Simulation summary

Ba2MnB2O6 (C2/m), spins ferromagnetic | LDA+U | calculated electronic band gap 3.47 eV
KAg3CdC6N6 (P312) | DSH | calculated electronic band gap 6.04 eV
trirutile nickel tantalate | hybrid DFT (HSE06) | calculated electronic band gap 4.19 eV
CoPt3Ni2Si3 (Imm2), +1.5% uniaxial strain along [001] | HISS | calculated electronic band gap 0.00 eV
Ta4Co7Ag (R-3m) | DFT (PBEsol) | calculated electronic band gap 0.00 eV
LaY2O4 (Cmcm) | HISS | calculated electronic band gap 0.00 eV
Pb3SnSe4 (C2/m), at 1 GPa | PBE0 | calculated electronic band gap 0.87 eV
VCdBr4 (C2/m), spins parallel | HSE06+D3(BJ) | calculated electronic band gap 2.64 eV
PbGe2Br6 (C2/m) | r2SCAN+rVV10 | calculated electronic band gap 2.47 eV
tetragonal dizinc titanate, +1.5% biaxial strain in the (001) plane, other dimensions held | hybrid DFT (HSE06) | calculated electronic band gap 4.22 eV; vs measured: unstrained Zn2TiO4 (cubic inverse spinel, Fd-3m): optical gap = 3.56 eV (direct Tauc plot, phase assigned within multiphase powder, diffuse reflectance Tauc plot)
C6H8B2Te4 (P-1) | DD-PBE0 | calculated electronic band gap 3.09 eV
LaBiS (P4/nmm), -2.4% biaxial strain in the (001) plane | LAK | calculated electronic band gap 0.00 eV
FePtPd14 (Amm2) | hybrid DFT (HSE06) | calculated electronic band gap 0.00 eV
C4H8N12S6 (P21/c) | HSE06+D3(BJ) | calculated electronic band gap 1.13 eV
H3CdSCl3 (Pm) | B1WC | calculated electronic band gap 2.79 eV
Ba2In7Sn (P-4m2) | v2-sregTM | calculated electronic band gap 0.00 eV
Cs2Sr2AsSb (P4mm) | DFT (PBEsol) | calculated electronic band gap 1.13 eV
MgHg2S2Se (Cmc21) | hybrid DFT (HSE06) | calculated electronic band gap 1.53 eV
Pb3GeO8 (P2), -1.5% biaxial strain in the (001) plane | optPBE-vdW | calculated electronic band gap 0.00 eV
thiocarbamide (P4/nmm) | HSE06+D3(BJ) | calculated electronic band gap 5.22 eV
MgLaYO4 (Aem2), on the lattice of MgLaScO4 | hybrid DFT (HSE06) | calculated electronic band gap 5.53 eV
Mg2HgZn2Se5 (I-4m2) | HSEsol | calculated electronic band gap 1.77 eV
HfTi2Pt4Sb4 (Fmm2) | hybrid DFT (HSE06) | calculated electronic band gap 1.59 eV
magnesium selenide (I-43m) | evGW0@r2SCAN | calculated electronic band gap 4.83 eV; vs measured: MgSe (zinc blende, F-43m): band gap = 4.05 eV (300 K)
SrPb5Te6 (C2/m) | hybrid DFT (HSE06) | calculated electronic band gap 1.55 eV
C6H2B2Cl2O4 (P-1), at 2 GPa | DFT (LDA) | calculated electronic band gap 3.18 eV
BiAsS3 (R3m) | DFT (LDA) | calculated electronic band gap 0.47 eV
HfPt2Se4Te2 (Cm) | HSE06+D3(BJ) | calculated electronic band gap 0.46 eV
CsInBiH (P3m1), +2% biaxial strain in the (0001) plane | DFT (r2SCAN) (remark: doubtful: the gap is so narrow that the bands may be crossed or inverted) | calculated electronic band gap 0.14 eV
Pt2SbN3 (P21), on the lattice of Pt2AsN3 | hybrid DFT (HSE06) | calculated electronic band gap 0.86 eV
Mn2MoS2Se4 (P3m1) | HSEsol | calculated electronic band gap 0.00 eV
In2Bi3Sb (P-6m2), -3% uniaxial strain along [0001] | DFT (PBEsol) | calculated electronic band gap 0.00 eV